Simulation summary

Q: What does r2SCAN+U+rVV10 give for orthorhombic manganese oxyhydroxide (Cmc2_1)?
A: The density is 4.00 g/cm³ and the energy above competing phases is 40 meV/atom.
Measurements on MnO(OH) (monoclinic, P21/c) find a density of 4.3 g/cm³ (298 K).